DFT results

Crystal	Case	Method	Remark	Fermi contact term for ⁶⁹Ga [MHz]	⁶⁹Ga anisotropic hyperfine parameter b (A∥ = a + 2b) [MHz]
GaN	P_N–H_i pair, charge 0, spin 1/2, about Cs symmetry, nucleus: Ga with 3 N at 1.92 to 1.94 Å, 1 H at 2.09 Å and 1 P at 2.24 Å, 2.09 Å from the atom with the most spin	DFT-HSE06	this charge is never the stable one; the isotropic part lacks core polarization	147	11.8